Simulation summary

* Y$_2$O$_2$Te (No. 139), under biaxial strain of +2% in the (001) plane, other dimensions fixed: r2SCAN hole effective mass m$_h$* harmonically averaged over directions 0.461 mₑ, strain energy 10.92 meV per atom, average in-plane normal stress (+ tensile, − compressive) 4.426 GPa
* W$_2$MoS$_5$Se (No. 8), +2% uniaxial strain parallel to [010]: PBE+D3(BJ) hole effective mass m$_h$* harmonically averaged over directions 0.646 mₑ, strain energy 4.510 meV per atom, σ (uniaxial, tension positive) 4.075 GPa
* rock-salt NaBr: PBE hole effective mass m$_h$* harmonically averaged over directions 1.058 mₑ
* BiPb$_2$TaO$_6$ (No. 12): r2SCAN hole effective mass m$_h$* harmonically averaged over directions 0.478 mₑ
* SnGeSiS$_6$ (No. 3): PBE hole effective mass m$_h$* harmonically averaged over directions 1.231 mₑ
* ordered Na$_{0.5}$Li$_{0.5}$Ta$_{0.5}$Nb$_{0.5}$O$_3$ (No. 146), (0001)-plane biaxial strain: +2.4%: PBE (remark: doubtful) hole effective mass m$_h$* harmonically averaged over directions 3.077 mₑ
* InGa$_3$Al$_2$N$_6$ (No. 146), (0001)-plane biaxial strain: -1.5%: PBEsol hole effective mass m$_h$* harmonically averaged over directions 0.519 mₑ, strain energy 6.928 meV per atom, average in-plane normal stress (+ tensile, − compressive) -6.337 GPa
* rock-salt CsF: PBE+D3 hole effective mass m$_h$* harmonically averaged over directions 2.175 mₑ